DFT results

formula, symmetry, system, functional, remark, result, experiment
Ti2PSe2, P-3m1, -, DFT-r2SCAN, -, magnetic moment per atom 0.00 μB per atom, -
NdSm2Ta3O12, P2/c, (010) surface, "band alignment (HSE06, as a correction to r²SCAN)", 4f levels left out, CBO with respect to cubic SiC (HSE06) 1.58 eV; Ev(cubic SiC) − Ev at the HSE06 level 1.80 eV; minimum band offset relative to cubic SiC at the most stable surface (HSE06) 1.58 eV, -
Ti5Al3N3, P3m1, -, DFT-HSE06, -, calculated E_gap 0.00 eV, -
TaOsIrZn, P42/mmc, -, DFT-r2SCAN, -, D_calc 17.62 g/cm³; E_hull (compound itself excluded from the hull) 6 meV per atom; cohesion energy 6.62 eV/atom; N(EF) 0.18 per eV per atom, -
LaCuOTe, P21/m, -, DFT-r2SCAN, -, magnetic moment per atom 0.00 μB per atom, -
Cs3TlPb4O6, P21/m, -, DFT-HSE06, -, E_f -1.10 eV/atom, -
CaGe, Pnma, -, DFT-r2SCAN, -, magnetic moment per atom 0.00 μB per atom, -
Sr4Hf3O10, I4/mmm, (001) face, DFT-r2SCAN, -, valence band maximum below the vacuum level 4.72 eV, -
V2O5, P63/m, -, r²SCAN+D4, -, E_f -2.47 eV/atom, "V2O5 (Pmmn): formation enthalpy = -373 kcal/mol, or -2.311 eV/atom (298 K)"
KBC7, P6/mmm, -, DFT-r2SCAN, -, calculated E_gap 0.00 eV, -
Lu3CuO6, P-1, -, r²SCAN+U, -, cell volume per atom 12.2 Å^3/atom, -
Li2Cr2O7, Pnma, -, r²SCAN+rVV10, -, B0 14 GPa, -
Zn2Be3Te5, Cmc21, (170) surface, DFT-r2SCAN, -, surface formation energy 0.31 J m⁻², -
Hg2P2Se6, C2/c, -, r²SCAN+rVV10, -, cell volume per atom 27.2 Å^3/atom, -
scheelite HfGeO4, -, "element: O, temperature: 1200, vacancies: 2", "PET-MAD corrected by r²SCAN, by classical dynamics", an upper limit, "base-10 logarithm of the oxygen tracer diffusivity D* (or its upper bound) at 1200 K and 2% vacancies on the O sublattice, by MD using a DFT-corrected machine-learning potential -8.17 cm²/s; logarithm of the oxygen ion conductivity (or its upper limit) at 1200 K with 2% vacancies on the oxygen sublattice -2.23 log₁₀ of S/cm", -
CsNdTe2, R-3m, -, DD-r²SCANH, 4f levels left out, calculated E_gap 2.43 eV, -
BaLaPd2, Pmmn, -, r²SCAN+rVV10, -, magnetic moment per atom 0.00 μB per atom, -
Fe8Ga, C2/m, (331) face, DFT-r2SCAN, -, surface formation energy 2.46 J m⁻², -
BiMgTaO6, P42nm, -, r²SCAN+rVV10, -, magnetic moment per atom 0.00 μB per atom, -
VReSi4, Cmmm, (131) face, DFT-r2SCAN, -, surface formation energy 2.32 J m⁻², -
CaZn4Se5, P213, -, r²SCAN+rVV10, -, magnetic moment per atom 0.00 μB per atom, -
ZnBe3Te4, P-43m, -, DFT-r2SCAN, -, cell volume per atom 24.1 Å^3/atom, -
BaSc8SnSb4Te5, P2/m, -, DFT-r2SCAN, -, surface energy γ of the lowest-energy face in its most stable termination 0.42 J m⁻²; WF of the most easily formed facet in its most stable termination 1.42 eV, -
HgBeTe2, P-42c, (001) surface, r²SCAN+rVV10, -, surface formation energy 0.44 J m⁻², -
Ir2Sn2Sb, P63/mmc, -, DFT-r2SCAN, -, cell volume per atom 20.7 Å^3/atom, -
Ni3CuZn4, P4/mmm, (104) face, RPBE, relaxed again to a volume 8% larger than its try's, ΔE_H (RPBE) -0.37 eV; ΔE_ads(CH3) at the RPBE level 1.07 eV; RPBE adsorption energy of H relative to that of CH3 -1.44 eV, -
BeAl2O4, Imma, -, DFT-r2SCAN, -, E_f -3.16 eV/atom, BeAl2O4 (Pnma): formation enthalpy = -549.4 kcal/mol (298 K)
V3WRe5Al, I4/mmm, (102) face, DFT-r2SCAN, -, surface formation energy 3.61 J m⁻², -
double perovskite La2MgGeO6, -, -, "r²SCAN+U, scaled to measurement", -, Eem(Mn²⁺) from r²SCAN+U 1.67 eV, -
BaAl2C2, P21/m, -, DFT-r2SCAN, -, E_f -0.18 eV/atom, -
Ba3LaCu4OSe4F3, P-1, -, DFT-HSE06, -, calculated E_gap 2.53 eV, -
α-quartz SiO2, P3121, -, DFT-r2SCAN, -, CB to CB+1 separation ΔE at the CBM k-point 3.49 eV; smallest separation ΔE_min to the next band for near-edge hole states 0.05 eV; mh* along the lightest direction 2.42 m_0; hole effective mass in the heaviest direction 9.59 m_0; abs(Ev↑ − Ev↓) 0.00 eV; separation ΔE between the top valence band and the next lower band at the hole band edge 0.44 eV, -